According to r2SCAN, CNRuW (space group Amm2) has a V/N of 10 A^3/atom.

According to optB88-vdW, barium nickelate (BaNiO3) (space group P63mc) (+3% uniaxial strain along [11-20], other dimensions held) (remark: doubtful) has a strain energy of 6.152 meV atom⁻¹ and a uniaxial stress (tension positive) of 4.801 GPa.

According to PET-MAD-S 1.6 (machine-learned potential), H6K2MgZn (space group Fm-3m) has a B0 of 44 GPa.

At the LDA level, Nb4Si3GeTe4 (space group I-42m) shows a ΔEf of -0.5 eV atom⁻¹.